First-principles data

Formula, Symmetry, System, Theory, Remark, Result
"hydroxylated (101) surface of α-cristobalite SiO₂, 4.9 OH nm⁻², all single silanols", -, "reaction O-TaCl4* + GeH4 → O-TaHCl3* + GeH3Cl (ligand swap with a co-reactant; following O-H* + TaCl5 → O-TaCl4* + HCl; the grafted Ta is bonded to one O and one OH of the surface), slab model with a 1.63 nm² lateral cell", transition-state theory on HSE06-D3(BJ)//r2SCAN+rVV10, not checked against measurements; the products lie above the transition state, "log rate (base 10, s⁻¹ per free site) with the gas at 1 Torr as the initial state, at 100 °C -6.8; log rate (base 10, s⁻¹ per free site) with the gas at 1 Torr as the initial state, at 200 °C -4.7; log rate (base 10, s⁻¹ per free site) with the gas at 1 Torr as the initial state, at 300 °C -3.3; log rate (base 10, s⁻¹ per free site) with the gas at 1 Torr as the initial state, at 400 °C -2.3; common logarithm of the rate constant in s⁻¹ for the adsorbed reactant to cross the barrier at 100 °C -2.0; common logarithm of the rate constant in s⁻¹ for the adsorbed reactant to cross the barrier at 200 °C 0.9"
"OH/NH-terminated β-Si₃N₄(0001) (6.0 and 6.0 nm⁻², respectively)", -, "recoil ejection of Si(OH) from the surface, recoil: 22.09 eV to whole Si(OH), direction: outward normal, Si-N bonds to surface: 3, depth of group's Si below highest atom: 1.31 Å, cell: 1.50 nm², temperature: 0 K, one trajectory", r2SCAN molecular dynamics, -, restoring force on the Si(OH) group at t = 5.58 fs 7.34 eV/Å; restoring force on the Si(OH) group at t = 11.2 fs 9.08 eV/Å; restoring force on the Si(OH) group at t = 17.85 fs 8.47 eV/Å; restoring force on the Si(OH) group at t = 26.11 fs 5.44 eV/Å; restoring force on the Si(OH) group at t = 35.83 fs 3.63 eV/Å; restoring force on the Si(OH) group at t = 47.36 fs 1.53 eV/Å
Si(110) covered with adsorbed Cl, -, "band of the Si-Cl stretch of Cl bonded to Si (one mode per cell) at the reacting site before the step H(g) + Cl* → HCl(g) (at a surface Si atom), computational cell 1.3 nm² in area", PBEsol, not checked against measurements, infrared intensity per cell for polarization perpendicular to the surface 6.0 km/mol
bilayer of H-MoSTe (S-Mo-Te from the bottom) on MoSe2 sliding from AbA BcB to AbA CaC stacking, -, "anion positions in capital letters, lowest plane first, strained to remove the lattice mismatch", r2SCAN+rVV10, not checked against measurements, interlayer binding energy (in AbA BcB stacking) 22.23 meV/Å²; sliding barrier (out of AbA BcB stacking) 20.25 meV per unit cell; sliding barrier per area (out of AbA BcB stacking) 2.115 meV/Å²; energy barrier along the sliding pathway from the AbA CaC-stacked structure 13.38 meV per unit cell; peak interlayer shear stress (out of AbA BcB stacking) 531 MPa
monoclinic Ga₂O₃, -, "Er_Ga defect, Ga(oct) site, charge state 0, [defect] = 1 × 10²⁰ cm⁻³, directional average", HSE06 (partly with r2SCAN force constants) + T-matrix and Boltzmann transport, the same calculation in r2SCAN missed its lab check, κ_lat at 300 K with the defects modeled as pure mass disorder 14.3 W/(m K); lattice thermal conductivity at 300 K with defect scattering from force-constant changes only 14.5 W/(m K)
"O-site-doped InGaZnO₄ (R3m, H/(H + O) = 1.56 at.%, N_H = 7.7×10²⁰ cm⁻³)", -, "crystal with Ga and Zn in separate layers, periodic array of neutral dopants, site beside 1 Ga and 3 Zn, at the undoped r2SCAN lattice, no spin-orbit coupling", r2SCAN, the same calculation in HSE06 missed its lab check, conduction-electron optical mass m_opt 0.430 m_e; intraband plasma frequency 1.57 eV
gaseous Br2, -, name: bromine, PBE0-D3(BJ)//ωB97X-D3(BJ), -, ionisation energy (vertical) 10.33 eV; adiabatic ionisation energy 10.27 eV
Mo3Al, Pm-3n, "randomly placed Mo vacancies, 6.2 per 100 lattice sites, or 8% of the Mo sites", PBEsol, -, shortest Al–Al distance 3.93 Å; d_min(Al–Mo) 2.62 Å; shortest Mo–Mo distance 2.34 Å
amorphous oxide with a metal composition of In:Ga:Zn = 1:1:4, -, "O atom (neighbours Ga at 1.82 Å (which has 4 O), Ga at 1.87 Å (4 O), Zn at 2.02 Å (5 O)), quenched configuration 2, free of defects, after an energy-lowering rearrangement, broadening width 1 eV, measured ZnO peak used as the energy calibration standard", r2SCAN with a full core hole, such values missed their lab check; a learned potential made the glass, "O K-edge XANES onset energy at σ = 0.25 Mb 532.18 eV; E_centroid (O K-edge XAS, 528–548 eV) 538.84 eV; photon energy of the 1st of 3 absorption maxima at the oxygen K edge 535.1 eV; O K-edge absorption peak energy (2nd of 3 peaks) 537.6 eV; O K-edge XAS peak energy E_peak (3rd of 3) 544.0 eV"
Mo(NH)Br₃* dissociation to Mo(NH)Br₂* and Br* on the Mo/N termination of β-Mo₂N(001), -, -, harmonic transition-state theory on r2SCAN+rVV10//rev-vdW-DF2, the same calculation in rev-vdW-DF2 missed its lab check on barriers; the program warned about an electronic state, "base-10 logarithm of the forward reaction rate constant in s⁻¹ at 200 °C 10.3; base-10 logarithm of the forward reaction rate constant in s⁻¹ at 300 °C 10.7; base-10 logarithm of the forward reaction rate constant in s⁻¹ at 400 °C 11.0; log10 of the reverse rate coefficient in s⁻¹ per surface site at 300 °C, for unit coverages of the reacting species 9.4"
amorphous oxide with a metal composition of In:Ga:Zn = 1:3:2, -, "In atom (bonded to 5 O; 3.80 Å from the defect) at interstitial H (charge -1; as H on metal; nearest metals Ga at 1.6 Å, Zn at 2.0 Å, Ga at 2.6 Å, Ga at 2.9 Å and Ga at 3.0 Å)", HSE06 on r2SCAN geometries, "such values missed their lab check, which had only other elements; a learned potential made the glass; usually not the lowest form at this charge", nuclear quadrupole interaction constant C_Q(¹¹⁵In) 408 MHz
amorphous oxide with a metal composition of In:Ga:Zn = 2:1:2, -, "Ga atom (bonded to 4 O at 1.83 to 1.86 Å), pristine, quenched model 2", LAK on r2SCAN geometries, "such values missed their lab check; a learned potential made the glass; the sign means little, as η is near 1", ⁷¹Ga quadrupole coupling constant (C_Q) 10.2 MHz
wurtzite AlN, P6₃mc, "Nᵢ defect, energetically preferred configuration in each charge state", r2SCAN, not checked against measurements, "(0/−) level relative to the valence band maximum 2.13 eV; d(E_T − E_V)/dp, 0/-1 level -5 meV/GPa; pressure coefficient of the depth of the (0/-1) charge transition level below the conduction band edge 47 meV/GPa"
isolated neutral He–Ti atom pair, -, "head-on approach along the lowest potential curve found, at the stated c.m. energy", scalar-relativistic CCSD(T), not checked against measurements, closest-approach distance at 1 eV 1.747 Å; closest-approach distance at 3 eV 1.369 Å; closest-approach distance at 10 eV 1.081 Å; closest-approach distance at 30 eV 0.817 Å; closest-approach distance at 100 eV 0.548 Å; closest-approach distance at 300 eV 0.3669 Å
low-density a-InGaZnO₄ model with ρ = 4.75 g·cm⁻³, -, "O atom (bonded to 2 In and 1 Zn; 3.53 Å from the defect) at interstitial H (charge -1; as a hydroxyl; nearest metals Ga at 2.5 Å, Zn at 2.5 Å, Ga at 2.9 Å, Zn at 2.9 Å and Zn at 3.2 Å)", r2SCAN, "such values missed their lab check; a learned potential made the glass; metals trap two of the electrons, and in HSE06 such forms are almost never as stable as charge +1; includes a lasting rearrangement of the glass", C_Q(¹⁷O) 5.28 MHz; electric-field-gradient (EFG) asymmetry η 0.16
3C-GaP, -, "C_P defect, BTE-RTA, T = 300 K, q = -1, n_def = 1e20 cm⁻³, carrier-phonon scattering not included", PBEsol (partly with r2SCAN force constants) + T-matrix and Boltzmann transport, the same calculation in r2SCAN missed its lab check on dopants that give free carriers; the defect's scattering is probably a little low, ν at 50% cumulative κ_L 1.8 THz; phonon mean free path ℓ at which the normalised accumulated κ is 50% 700 nm
antipolar Pbca-Hf₀.₅Zr₀.₅O₂ with 9.38% of the host cations replaced by cerium, -, "σ = 0, single SQS configuration, Zr₁₅Hf₁₄Ce₃O₆₄", r2SCAN, -, pseudocubic short-axis length 5.071 Å; intermediate pseudocubic lattice parameter 5.124 Å; longest pseudocubic axis 5.275 Å
gas-phase addition reaction of MoO₂Br₂ with SiH₄ giving MoH(O)(SiH₃O)Br₂, -, -, CCSD(T)//ωB97X-D3(BJ), not checked against measurements, enthalpy change of the reaction at 298 K -33.6 kJ mol⁻¹
the reaction Ti(N(CH3)2)3(Cp)* → Ti(cyclo[CCHCHCHCH])(N(CH3)2)3* + H* on Si-terminated C49-TiSi2(021) (axes a < c < b), -, -, RPBE//rev-vdW-DF2, "the reactant is unbound in this method, so this means little", activation barrier relative to the adsorbed reactant 1.49 eV
zeta-Nb₂O₅, -, "P_O defect, Wyckoff position 4e, coordinated by 2 Nb at 1.93 Å on average", r2SCAN with HSE06 band edges, a charge may not be stable; an unsure finite-size correction; the host's gap is unsure; this method missed its lab check, (7+/5+) level relative to the valence band maximum 3.11 eV; (7+/5+) level's depth below the conduction band minimum 0.95 eV
CoCl₂ on Al/Co-terminated CoAl(110), -, -, rev-vdW-DF2, -, ZPE change on adsorption 0.03 eV; adsorbate net charge from Bader charge analysis -1.26 e; work function change upon adsorption at one adsorbate per 0.91 nm² 0.20 eV; largest harmonic frequency of the adsorbed species 369 cm-1
"VO(OiPr)3 adsorbed on hydroxylated α-Al2O3(0001), with 15.3 bridging OH per nm²", -, "coverage 0.73 × 10¹⁴ cm⁻², molecular state", rev-vdW-DF2//r2SCAN+rVV10, not checked against measurements, adsorption energy (negative if bound) -1.36 eV
GaAs (F-43m) with Al on 6.25% of the Ga sites (1.4×10²¹ cm⁻³), -, "periodic array of neutral dopants, at the undoped r2SCAN lattice, no spin-orbit coupling", r2SCAN, not checked against measurements, "root-mean-square matrix element for electron scattering by dopants, multiplied by the cell volume, at wavevector transfer 1.11 Å⁻¹ and 0.41 eV from the band edge 37 eV Å³"
hexafluoroacetylacetone (enol) adsorbed on bare rutile SnO2(110), -, "coverage 0.78 per nm², reacted: split into C5HO2F6 (on Sn) and H (on O), 1 O-H bond opened", r2SCAN+rVV10, not checked against measurements; depends on the slab's thickness; other products may be lower, reactive adsorption energy relative to the gas-phase molecule (negative = exothermic) -3.24 eV